Calculated properties

When Sr2CdAs2 (Cmc21) is calculated with r2SCAN+rVV10, the number of electrons in occupied 4d states per Cd atom is 10, the cadmium 4d band centre (filled states only, valence band top at zero) is -8.64 eV, the number of electrons in occupied 4s states per As atom is 1.8, the arsenic 4s band centre (filled states only, valence band top at zero) is -9.93 eV, the number of electrons in occupied 4p states per As atom is 4.8 and the arsenic 4p band centre (filled states only, valence band top at zero) is -1.59 eV.
We ran DFT-r2SCAN on Cr₃MoPd₁₂ (No. 123) and found that its number of electrons in occupied 4d states per Mo atom is 5.0, its occupied Mo 4d band center relative to the Fermi level is -3.10 eV, its number of electrons in occupied 3d states per Cr atom is 4.8, its occupied Cr 3d band center relative to the Fermi level is -1.80 eV, its number of electrons in occupied 4d states per Pd atom is 9.3 and its occupied Pd 4d band center relative to the Fermi level is -2.97 eV.